monoclinic AgBi<sub>2</sub>F<sub>8</sub> (space group C2/m, No. 12) was studied in PET-MAD-S 1.6 (machine-learned potential), where its formation enthalpy equals -2.23 eV per atom.